Calculated properties

1. aqueous conversion of [WO3(C6H5O)(OH)]²⁻ (trigonal bipyramidal, singlet, ligand bound by 1 phenolic O) to [WO2(C6H5O)(OH)3]²⁻ (octahedral, singlet, ligand bound by 1 phenolic O), balanced by liquid water; ligand, in any protonation state: phenolate: ωB97M-V/SMD//B3LYP-D4 with 12 explicit outer waters and a learned potential's vibrations (remark: not checked against measurements; unsure by about 10 kJ/mol) standard Gibbs energy change at 25 °C 4.0 kJ/mol
2. aqueous conversion of [Y(C2H7O7P2)(H2O)6]²⁺ (square antiprismatic, singlet, ligand bound by 2 phosphoryl O, protonated at alcohol O and phosphoryl O ×3) to [Y(C2H7O7P2)(H2O)8]²⁺ (capped square antiprismatic, singlet, ligand bound by 1 phosphoryl O, protonated at alcohol O and phosphoryl O ×3), balanced by liquid water; ligand, in any protonation state: 1-hydroxyethane-1,1-diphosphonate: ωB97M-V/SMD//B3LYP-D4 with 12 explicit outer waters and a learned potential's vibrations (remark: not checked against measurements; unsure by about 10 kJ/mol) standard Gibbs energy change at 25 °C 17.0 kJ/mol